{"compound": "Nb₃Ta₄", "space_group": "R3̄m, No. 166", "system": "(0001) slab, 6.6-Å-thick slab", "method": "LDA", "remark": "doubtful: it includes the strain energy of another functional's geometry", "surface energy σ [J m⁻²]": 2.90}
{"compound": "Sb2SSe2", "space_group": "R-3m", "system": "sheet, 1 layer", "method": "r2SCAN+D4", "formation energy from the elements [eV per atom]": -0.25}
{"compound": "ScAgZnAl", "space_group": "F-43m", "system": "(110) surface, 6.8 Å film", "method": "optPBE-vdW", "electronic density of states near the Fermi level (within about 0.2 eV) [states/eV per atom]": 0.662}
{"compound": "GaNi₂Ti₂", "space_group": "P4/mbm, No. 127", "system": "neutral antisite gallium on the titanium sublattice (Ga_{Ti}), 30 atoms/cell", "method": "HSE06", "electronic density of states near the Fermi level (within about 0.4 eV) [states/eV per atom]": 0.428}
{"compound": "gamma-gallium(II) selenide", "space_group": "R3m, No. 160", "system": "tantalum on the gallium site (Ta_{Ga}) (site 2 of 2), 1 of 14 replaced", "method": "LDA", "computed electronic gap between occupied and empty levels [eV]": 0.168}
{"compound": "Cu₃Au₂", "space_group": "R3̄m, No. 166", "system": "(0001) slab, 10.7-Å-thick slab", "method": "PBEsol+SOC", "remark": "doubtful", "WF [eV]": 4.74}
{"compound": "GaZr₄GeC₂", "space_group": "P6̄m2, No. 187", "method": "optB88-vdW", "electronic density of states near the Fermi level (within about 0.4 eV) [states/eV per atom]": 0.346}
{"compound": "ordered Cd₀.₂₅Hg₀.₇₅Se", "space_group": "I4̄2m, No. 121", "method": "r²SCAN", "cell volume per atom [Å³/atom]": 29.5}